Computed values

1. TiTaZrAl5 [P4/mmm]: PET-OMat-S (machine-learned potential) V/N 17.0 Å³/atom
2. InB₄N₅ [I4̄m2, #119]: DFT-HSE06 (remark: doubtful) electron effective mass 4.89 m_e
3. Sr2Au [Fm-3m]: DFT-PBEsol elastic stiffness constant C44 1.89 GPa, Drude plasma energy ħω_p averaged over directions 3.528 eV, ρ × λ (directional average) 17.69 10⁻¹⁶ Ω m², νH 0.391
4. AlB₃N₄ [P4̄3m, #215]: DFT-HSE06 calculated bandgap 5.04 eV
5. Cu₃Mg₂S₄Te [R3m, #160], under uniaxial strain of +3% in the [0001] direction: DFT-r2SCAN lowest zone-centre optic mode frequency (negative when imaginary) 21.06 cm-1
6. MgP₄ [P2₁/c, #14]: M06-HF calculated bandgap 5.15 eV
7. NiMg₂O₃ [Immm, #71]: rigid-ion Morse (force field) Voigt–Reuss–Hill shear modulus 105.6 GPa, polycrystalline Young's modulus (Hill) 264.0 GPa, νH 0.250, longitudinal wave velocity of the polycrystalline aggregate 8.331 km/s, polycrystalline transverse sound velocity 4.808 km/s, elastic-constant Debye temperature TD 752.7 K
8. NbScMg₂O₆ [C2/m, #12]: DFT-HSE06 calculated bandgap 4.14 eV
9. CdZn4Te5 [I-4m2]: DFT-PBEsol formation energy per atom -0.39 eV per atom
10. GaBiSeTe₂ [R3̄m, #166]: DFT-HSE06 (remark: doubtful: it includes the strain energy of another functional's geometry) formation energy per atom -0.27 eV per atom
11. Sn₂Li₂KCsS₄ [Cm, #8]: vdW-DF-cx (remark: doubtful: it includes the strain energy of another functional's geometry) formation energy per atom -1.06 eV per atom
12. Ge₆S₅Se [C2/m, #12]: DFT-PBEsol (remark: without LO-TO splitting) highest optical phonon frequency at Γ 229 cm-1